First-principles data

Pd3CoZr2Ge3 (space group Amm2) was studied in DFT-LDA, where its density of electronic states g(E) within roughly 0.4 eV on either side of the Fermi level equals 0.654 states/eV per atom.
Within r²SCAN+SOC, a neutral N interstitial in HfTa5W6 (space group C2/m) (24-atom cell) is found to have a density of electronic states g(E) within roughly 0.4 eV on either side of the Fermi level of 0.698 states/eV per atom.
P substituting for S (next to 2 Nb and 1 W) in a sheet of NbWS2Te2 (1 in 12) was studied in HSE06 hybrid DFT (remark: doubtful: the cells may differ in a second way, such as a distortion that only some of them made, so their differences needn't come from the stated change), where its density of electronic states g(E) within roughly 0.4 eV on either side of the Fermi level equals 0.270 states/eV per atom.
Within PBEsol+D3(BJ), InBa3Sb2O9 (space group P-3m1) is found to have a density of electronic states g(E) within roughly 0.4 eV on either side of the Fermi level of 0.056 states/eV per atom.
A neutral In-on-Te antisite in In7Te (space group Fm-3m) (32-atom cell) was studied in r²SCAN+SOC, where its density of electronic states g(E) within roughly 0.4 eV on either side of the Fermi level equals 0.422 states/eV per atom.
Within r²SCAN+D3(BJ), In substituting for Sn in Zr6AuSn (space group Pm-3) (1 in 4) is found to have a density of electronic states g(E) within roughly 0.4 eV on either side of the Fermi level of 0.794 states/eV per atom.
Within r²SCAN+rVV10, a neutral vanadium self-interstitial in VMn3Ag3Se8 (space group R-3m) (30-atom supercell) is found to have a density of electronic states g(E) within roughly 0.4 eV on either side of the Fermi level of 0.378 states/eV per atom, a spin polarisation near the Fermi level of 96.72 %, a net μ_spin per cell of 31 Bohr magnetons and a highest spin magnetic moment among all atomic sites of 4.095 Bohr magnetons.
Within r2SCAN meta-GGA, a neutral Al antisite on the Zn site in Al2ZnCu3 (space group Imma) (24-atom supercell) is found to have a density of electronic states g(E) within roughly 0.4 eV on either side of the Fermi level of 0.190 states/eV per atom.